Computed values

DFT (r2SCAN) gives tetragonal Ni2 Sb1 Y5 [I4/mcm] an Y 4d projected DOS at the Fermi level (states/eV per Y atom) of 0.91, a Ni 3d projected DOS at the Fermi level (states/eV per Ni atom) of 0.34, a Sb 5s projected DOS at the Fermi level (states/eV per Sb atom) of 0.023 and a Sb 5p projected DOS at the Fermi level (states/eV per Sb atom) of 0.13. DFT (r2SCAN) gives orthorhombic B4 Mn1 Nd1 [Pbam] a Nd 5d projected DOS at the Fermi level (states/eV per Nd atom) of 0.23, a Mn 3d projected DOS at the Fermi level (states/eV per Mn atom) of 0.75 and a B 2p projected DOS at the Fermi level (states/eV per B atom) of 0.12. DFT (r2SCAN) predicts that hexagonal C2 Ge1 Sb1 Ta4 [P-6m2] has a Ta 5d projected DOS at the Fermi level (states/eV per Ta atom) of 0.59, a Ge 4s projected DOS at the Fermi level (states/eV per Ge atom) of 0.025, a Ge 4p projected DOS at the Fermi level (states/eV per Ge atom) of 0.33, a C 2p projected DOS at the Fermi level (states/eV per C atom) of 0.11, a Sb 5s projected DOS at the Fermi level (states/eV per Sb atom) of 0.023 and a Sb 5p projected DOS at the Fermi level (states/eV per Sb atom) of 0.28. DFT (r2SCAN) gives tetragonal Ag1 In1 La6 [I4/mmm] a La 5d projected DOS at the Fermi level (states/eV per La atom) of 0.98, a La 4f projected DOS at the Fermi level (states/eV per La atom) of 0.11, an Ag 4d projected DOS at the Fermi level (states/eV per Ag atom) of 0.078, an In 5s projected DOS at the Fermi level (states/eV per In atom) of 0.030 and an In 5p projected DOS at the Fermi level (states/eV per In atom) of 0.49. r2SCAN+rVV10 predicts that monoclinic Bi1 La6 P2 Se3 [C2/m] has a La 5d projected DOS at the Fermi level (states/eV per La atom) of 0.58, a La 4f projected DOS at the Fermi level (states/eV per La atom) of 0.095, a Bi 6s projected DOS at the Fermi level (states/eV per Bi atom) of 0.002, a Bi 6p projected DOS at the Fermi level (states/eV per Bi atom) of 0.12, a P 3p projected DOS at the Fermi level (states/eV per P atom) of 0.047 and a Se 4p projected DOS at the Fermi level (states/eV per Se atom) of 0.056. DFT (r2SCAN) gives monoclinic Pd8 Si2 Sn1 [C2/m] a Pd 4d projected DOS at the Fermi level (states/eV per Pd atom) of 0.24, a Sn 5s projected DOS at the Fermi level (states/eV per Sn atom) of 0.073, a Sn 5p projected DOS at the Fermi level (states/eV per Sn atom) of 0.42 and a Si 3p projected DOS at the Fermi level (states/eV per Si atom) of 0.36. DFT (r2SCAN) predicts that tetragonal F8 Gd1 Na2 Sr1 [I-4m2] has a Sr 4d projected DOS at the Fermi level (states/eV per Sr atom) of 0.016, a Gd 5d projected DOS at the Fermi level (states/eV per Gd atom) of 0.007, a Gd 4f projected DOS at the Fermi level (states/eV per Gd atom) of 0.67 and a F 2p projected DOS at the Fermi level (states/eV per F atom) of 0.85. DFT (r2SCAN) predicts that orthorhombic Hf1 P2 [Pnma] has a Hf 5d projected DOS at the Fermi level (states/eV per Hf atom) of 0.14 and a P 3p projected DOS at the Fermi level (states/eV per P atom) of 0.075. DFT (r2SCAN) predicts that tetragonal Co8 In1 [I4/mmm] has a Co 3d projected DOS at the Fermi level (states/eV per Co atom) of 0.55, an In 5s projected DOS at the Fermi level (states/eV per In atom) of 0.054 and an In 5p projected DOS at the Fermi level (states/eV per In atom) of 0.22. DFT (r2SCAN) predicts that Fe3Ir [Pmmn] has a Fe 3d projected DOS at the Fermi level (states/eV per Fe atom) of 0.67 and an Ir 5d projected DOS at the Fermi level (states/eV per Ir atom) of 0.36. DFT (r2SCAN) predicts that orthorhombic As1 Au1 Sc2 [Cmcm] has a Sc 3d projected DOS at the Fermi level (states/eV per Sc atom) of 0.53, an Au 5d projected DOS at the Fermi level (states/eV per Au atom) of 0.050, an As 4s projected DOS at the Fermi level (states/eV per As atom) of 0.003 and an As 4p projected DOS at the Fermi level (states/eV per As atom) of 0.067. DFT (r2SCAN) predicts that rhombohedral Cu2 In1 Ru1 Y4 [R-3m] has an Y 4d projected DOS at the Fermi level (states/eV per Y atom) of 0.58, a Ru 4d projected DOS at the Fermi level (states/eV per Ru atom) of 0.32, a Cu 3d projected DOS at the Fermi level (states/eV per Cu atom) of 0.088, an In 5s projected DOS at the Fermi level (states/eV per In atom) of 0.016 and an In 5p projected DOS at the Fermi level (states/eV per In atom) of 0.22. DFT (r2SCAN) predicts that monoclinic Ag2 Cu1 La1 [C2/c] has a La 5d projected DOS at the Fermi level (states/eV per La atom) of 1.25, a La 4f projected DOS at the Fermi level (states/eV per La atom) of 0.12, a Cu 3d projected DOS at the Fermi level (states/eV per Cu atom) of 0.11 and an Ag 4d projected DOS at the Fermi level (states/eV per Ag atom) of 0.045. DFT (r2SCAN) gives monoclinic Au1 Y5 [C2/m] an Y 4d projected DOS at the Fermi level (states/eV per Y atom) of 0.89 and an Au 5d projected DOS at the Fermi level (states/eV per Au atom) of 0.11. DFT (r2SCAN) gives hexagonal Ga6 Sc1 Zr2 [P6/mmm] a Sc 3d projected DOS at the Fermi level (states/eV per Sc atom) of 0.71, a Zr 4d projected DOS at the Fermi level (states/eV per Zr atom) of 0.69, a Ga 4s projected DOS at the Fermi level (states/eV per Ga atom) of 0.013 and a Ga 4p projected DOS at the Fermi level (states/eV per Ga atom) of 0.14. DFT (r2SCAN) gives orthorhombic Cu6 Ni5 Pd1 [Immm] a Ni 3d projected DOS at the Fermi level (states/eV per Ni atom) of 1.16, a Pd 4d projected DOS at the Fermi level (states/eV per Pd atom) of 0.30 and a Cu 3d projected DOS at the Fermi level (states/eV per Cu atom) of 0.24. DFT (r2SCAN) predicts that tetragonal Co4 Mg1 Sc5 [P4/mmm] has a Sc 3d projected DOS at the Fermi level (states/eV per Sc atom) of 0.32 and a Co 3d projected DOS at the Fermi level (states/eV per Co atom) of 0.15. DFT (r2SCAN) predicts that monoclinic Au1 Pd1 Sr1 [C2/m] has a Sr 4d projected DOS at the Fermi level (states/eV per Sr atom) of 0.32, a Pd 4d projected DOS at the Fermi level (states/eV per Pd atom) of 0.21 and an Au 5d projected DOS at the Fermi level (states/eV per Au atom) of 0.072. DFT (r2SCAN) gives rhombohedral Pr3 Pt4 [R-3] a Pr 5d projected DOS at the Fermi level (states/eV per Pr atom) of 0.59 and a Pt 5d projected DOS at the Fermi level (states/eV per Pt atom) of 0.12. DFT (r2SCAN) gives tetragonal Mn1 Pd2 Sc1 [P4/mmm] a Sc 3d projected DOS at the Fermi level (states/eV per Sc atom) of 0.49, a Mn 3d projected DOS at the Fermi level (states/eV per Mn atom) of 0.37 and a Pd 4d projected DOS at the Fermi level (states/eV per Pd atom) of 0.22. DFT (r2SCAN) predicts that orthorhombic La1 Pt1 Y1 Zn1 [Amm2] has a La 5d projected DOS at the Fermi level (states/eV per La atom) of 1.31, a La 4f projected DOS at the Fermi level (states/eV per La atom) of 0.14, an Y 4d projected DOS at the Fermi level (states/eV per Y atom) of 0.98, a Pt 5d projected DOS at the Fermi level (states/eV per Pt atom) of 0.14 and a Zn 3d projected DOS at the Fermi level (states/eV per Zn atom) of 0.013. DFT (r2SCAN) predicts that tetragonal As3 Ni4 P1 Y2 [P-4m2] has an Y 4d projected DOS at the Fermi level (states/eV per Y atom) of 0.28, a Ni 3d projected DOS at the Fermi level (states/eV per Ni atom) of 0.40, an As 4s projected DOS at the Fermi level (states/eV per As atom) of 0.019, an As 4p projected DOS at the Fermi level (states/eV per As atom) of 0.22 and a P 3p projected DOS at the Fermi level (states/eV per P atom) of 0.15. r2SCAN+rVV10 predicts that rhombohedral Ca2 Ir1 Ni1 [R3m] has a Ca 3d projected DOS at the Fermi level (states/eV per Ca atom) of 0.27, a Ni 3d projected DOS at the Fermi level (states/eV per Ni atom) of 1.40 and an Ir 5d projected DOS at the Fermi level (states/eV per Ir atom) of 1.08. r2SCAN+rVV10 predicts that cubic Pd4 Sb12 Sn1 [Im-3] has a Pd 4d projected DOS at the Fermi level (states/eV per Pd atom) of 0.31, a Sn 5s projected DOS at the Fermi level (states/eV per Sn atom) of 0.031, a Sn 5p projected DOS at the Fermi level (states/eV per Sn atom) of 0.76, a Sb 5s projected DOS at the Fermi level (states/eV per Sb atom) of 0.084 and a Sb 5p projected DOS at the Fermi level (states/eV per Sb atom) of 0.38.